Calculated properties

Task: estimate the finite-field PBEsol result for those unreacted O-H bonds that were held in place (5 per cell) around the step O-H* + O-HfCl3* → (O)2HfCl2* + HCl (earlier: HfCl4 binds at O-H and loses Cl as HCl) on amorphous InGaZnO4 with 6.9 OH per nm² (1.2 nm² cell) (remark: not checked against measurements; one small patch, and a learned potential made the glass; each bond is taken as a local mode).
Answer: summed infrared intensity of their stretches (before the step, field normal to the surface) 99 km/mol

Task: estimate the r²SCAN+rVV10//rev-vdW-DF2 result for SiBr3Cl* → SiBr2Cl* + Br* on the Mo/Si-terminated (110) surface of tetragonal MoSi2 (remark: not checked against measurements).
Answer: reaction energy (each species adsorbed separately) -0.59 eV

Task: estimate the r2SCAN meta-GGA result for a Ga dangling bond (backed by two As and one O) with added SH near the interface of Al2O3 on cation-terminated In0.5Ga0.5As(001) (0.4 Å into the In0.5Ga0.5As from interface 1, its upper cation-terminated (001) face against Al2O3) (remark: one site in one model; this method missed its lab check).
Answer: S-H bond length (charge state 0) 1.344 Å, harmonic S-H stretch wavenumber (charge state 0) 2663 cm-1, anharmonic S-H stretch wavenumber (charge state 0) 2565 cm-1, harmonic S-D stretch wavenumber (charge state 0) 1912 cm-1 and anharmonic S-D stretch wavenumber (charge state 0) 1862 cm-1

Task: estimate the PBEsol on HSE06 geometries result for titanium on the hafnium site neighboring fluorine on the oxygen site (Ti_Hf–F_O) in zircon-type HfSiO4 (net charge -1, S = 1 spin state, roughly Cs-symmetric).
Answer: net spin on all the F atoms 0.04 electrons, net spin on all the Hf atoms 0.10 electrons, net spin on all the O atoms 0.23 electrons, net spin on all the Si atoms 0.03 electrons and net spin on all the Ti atoms 1.60 electrons

Q: What does CCSD(T)//ωB97X-D3(BJ) give for the O2CH⁻ + GeCl3 fragmentation channel in DEA to gaseous GeCl3(O2CH) (remark: not checked against measurements)?
A: The thermochemical threshold energy at 0 K is 0.48 eV.

Task: estimate the HISS result for interstitial oxygen near the interface between amorphous SiO2 and the underlying amorphous InGaZnO4 (1.8 Å into the amorphous InGaZnO4 from interface 1, bonded to 1 In + 1 Si + 1 Zn at charge +2, bonded to 1 In + 1 Si + 1 Zn at charge -2) (remark: one site in one model; the defect moves or rebonds away from this site; not converged with the cell's size; its depth differs with its charge; the same calculation in HSE06 missed its lab check).
Answer: transition level above valence band of amorphous InGaZnO4 (+2/+1) 1.35 eV

Task: estimate the r2SCAN meta-GGA result for boron in an interstitial position (B_i) in V2N (P-31m) (minimum-energy B site, neighbors: 6 V and 1 N, with N dislodged from host lattice sites) (remark: rough, from a coarse k-mesh).
Answer: relaxation volume 6.5 Å³

Task: estimate the RPBE on rescaled PBEsol geometries result for the close-packed B-type step (triangular microfacet) on the (111) surface of Ni (Fm-3m) (non-reconstructed (221) vicinal slab, 1 ML step height, 7.1 Å terrace width) (remark: the same calculation in r2SCAN+rVV10 missed its lab check).
Answer: step formation energy per period 333 meV and step formation energy per length 132.6 meV/Å

Q: What does r2SCAN meta-GGA give for Re on Ti's site in tetragonal SrTiO3 (I4/mcm) (net spin 0 μB at charge +3 and 1 μB at charge +2) (remark: depends on the cell's size; may include a distortion of the host itself; such energies were too low in their lab check)?
A: The vertical photoionization energy (electron release from charge +2) is 1.50 eV and the vertical emission energy if radiative (hole capture at charge +2) is 0.80 eV.

Task: estimate the PBEsol on HSE06 geometries result for a missing oxygen atom neighboring gallium on the aluminum site (v_O–Ga_Al) in sapphire (Al2O3) (charge +1, spin 1/2, about C1 symmetry, nucleus: O with 3 Al at 1.86 to 1.97 Å and 1 Ga at 1.90 Å, 1.9 Å from the atom with the most spin) (remark: this charge is never the stable one; the sign means little, as η is near 1).
Answer: quadrupole coupling eQVzz/h of ¹⁷O 2.59 MHz

Q: What does RPBE give for Si3N4 (P31c) (α-Si3N4-type, uniaxial-stress tension in the [10-10] direction, remaining stresses relaxed) (remark: the same calculation in r2SCAN missed its lab check)?
A: The ideal tensile strength (first peak of the true stress) is 47.2 GPa.

Q: What does r²SCAN+rVV10//rev-vdW-DF2 give for PF3 adsorbed on Si-terminated PtSi(011) (axes b < a < c) with 10.1 Si per nm² adsorbed beforehand (surface cell area 1.58 nm²) (remark: the same calculation in rev-vdW-DF2 missed its lab check on clean surfaces; it binds differently on the clean surface)?
A: The change in adsorption energy from the clean surface (positive if weaker) is 0.37 eV.